* K2CoV2O7 (space group P-421m): r2SCAN+U electron mass m* in the basal (ab) plane 15 m_e, electron effective mass me* along the c direction 35 m_e
* BaSr2Sb2 (space group P-3m1, No. 164): r2SCAN+rVV10 conduction-band effective mass 0.67 m_e